Calculated properties

- amorphous Si$_{3}$N$_{4}$ with 4.3 NH$_{2}$ and 4.3 NH per 100 Å² of surface, reaction N-H* + Hf(NMe2)4 → N-Hf(NMe2)3* + HNMe2 (Hf(NMe2)4 = tetrakis(dimethylamido)hafnium) at a full inhibitor layer of phenol (bound by phenol → C6H5O* + H*; 1.7 per nm²), 1.16 nm² slab cell, gas phase at 10 Pa: transition-state theory on optB88-vdW//r²SCAN+rVV10 (remark: not checked against measurements; its edge-sharing tetrahedra may be unusually reactive; one patch of a glass that a learned potential made; the slab has a lower form; with estimated vibrations) log10 of the net turnover frequency in s⁻¹ at 150 °C, neglecting competing reactions 0.3, log10 of the net turnover frequency in s⁻¹ at 250 °C, neglecting competing reactions -0.1, log10 of the net turnover frequency in s⁻¹ at 350 °C, neglecting competing reactions -0.9
- wurtzite CoO(0001) with 5.7 bridging OH per nm² (a model of cobalt's native oxide), reaction [C4H9O3P]H* + Ru(EtCp)2 → [C4H9O3P]Ru(EtCp)* + EtCpH (Ru(EtCp)2 = bis(ethylcyclopentadienyl)ruthenium) at a full inhibitor layer of butylphosphonic acid (bound by BuPO3H2 → PC4H10O3* + H*; 2.8 per nm²), 1.40 nm² cell, gas at 10 Pa: transition-state theory on r²SCAN+rVV10 (remark: not checked against measurements; an unconfirmed saddle; the product can fall back, so it assumes a further step that takes 1 s; the separated products may be too high; with estimated vibrations) log10 of the net turnover frequency in s⁻¹ at 150 °C, neglecting competing reactions -18.3, log10 of the net turnover frequency in s⁻¹ at 250 °C, neglecting competing reactions -14.4, log10 of the net turnover frequency in s⁻¹ at 350 °C, neglecting competing reactions -11.4
- bare (100) face of TiN, reaction Ru(acac)2(CO)2 → C12H13O6Ru* + H* (by C-H scission, with the H going to the surface's N; Ru(acac)2(CO)2 = bis(acetylacetonato)dicarbonylruthenium) at a full inhibitor layer of aniline (bound by aniline → C6H6N* + ½ H2; 4.5 per nm²), 1.78 nm² supercell: r²SCAN+rVV10 (remark: not checked against measurements; from a constrained structure, not a true saddle) E$_{TS}$ − E(separated reactants) 3.56 eV, transition-state energy relative to the adsorbed state 4.20 eV, ΔE$_{TS}$ = E$_{TS}$(with inhibitor) − E$_{TS}$(without inhibitor), best site on each surface 5.81 eV
- amorphous HfO2 with 6.7 OH per nm², reaction [C4H9S]* + Y(MeCp)3 → MeCp* + [C4H9S]Y(MeCp)2 (Y(MeCp)3 = tris(methylcyclopentadienyl)yttrium) at a full inhibitor layer of butanethiol (bound by BuSH + OH* → C4H9S* + H2O; 3.3 per nm²), 1.19 nm² cell: HSE06-D3(BJ)//r²SCAN+rVV10 (remark: not checked against measurements; one patch of a glass that a learned potential made) net reaction energy with reactants and products at infinite separation 1.11 eV
- clean W(110) surface, tetrakis(dimethylamido)hafnium adsorbed on a full inhibitor layer of (3-aminopropyl)triethoxysilane (bound by APTES → SiC7H18NO2* + C2H5O*; 1.3 per nm²), 1.48 nm² slab cell, gas phase at 10 Pa: transition-state theory on optB88-vdW//r²SCAN+rVV10 (remark: not checked against measurements; its electronic state is in doubt; the reference layer relaxed to a lower form; with estimated vibrations) log10 of the fractional coverage of physisorbed or chemisorbed intact molecules in equilibrium with the gas at 250 °C, not counting reactions -7.3
- amorphous Al$_{2}$O$_{3}$ with 7.2 OH per 100 Å² of surface, reaction O-H* + InMe3 → O-InMe2* + CH4 (InMe3 = trimethylindium) at a full inhibitor layer of aniline (bound by aniline + OH* → C6H6N* + H2O; 4.5 per nm²), less one molecule per cell,, 1.11 nm² slab cell, gas phase at 10 Pa: transition-state theory on optB88-vdW//r²SCAN+rVV10 (remark: not checked against measurements; one patch of a glass that a learned potential made; the slab has a lower form; with estimated vibrations) Arrhenius activation energy referenced to the adsorbed state at 250 °C 1.39 eV, log10 k$_{fwd}$ (k$_{fwd}$ in s⁻¹, adsorbed reactant) at 250 °C -0.2, log10 of the backward rate constant (s⁻¹) at 250 °C -4.0, log10 of the reactive sticking probability at 250 °C -9.3
- model Ru native oxide: disordered RuO$_{2}$ overlayer on Ru(0001), 3.8 OH per nm², reaction HfCpCl3 → Hf(C5H5)Cl2* + Cl* (HfCpCl3 = trichloro(cyclopentadienyl)hafnium), 1.57 nm² supercell: rev-vdW-DF2//r²SCAN+rVV10 (remark: r2SCAN+rVV10 missed its lab check on barriers; an unconfirmed saddle; its electronic state is in doubt; one patch of a glass that a learned potential made) E$_{TS}$ − E(separated reactants) -1.16 eV
- bare C54-TiSi2(001), reaction C2H3O2* + H2 → AcOH + H* at a full inhibitor layer of acetic acid (bound by AcOH → C2H3O2* + H*; 3.2 per nm²), 1.57 nm² cell: rev-vdW-DF2//r²SCAN+rVV10 (remark: r2SCAN+rVV10 missed its lab check on layers' densities and losses; other bonds change too; the saddle covers only part of the step; the slab has a lower form) transition-state energy relative to the adsorbed state 0.89 eV, E$_{TS}$ − E(separated reactants) 0.79 eV, highest barrier measured from an on-path minimum 0.89 eV